ZnO, point defect $\mathrm{Sb_{Zn}}$, charge +2, spin 1/2, about C3v symmetry, nucleus: Zn with 4 O at 1.93 to 2.08 Å, 3.35 Å from the atom with the most spin, mean of 6 alike by HSE06 hybrid DFT (remark: this charge is never the stable one; the isotropic part lacks core polarization) → ⁶⁷Zn HFC tensor eigenvalue of least magnitude 1.79 MHz, ⁶⁷Zn principal hyperfine coupling constant (intermediate in magnitude) 1.85 MHz, ⁶⁷Zn principal hyperfine coupling constant (largest in magnitude) 2.96 MHz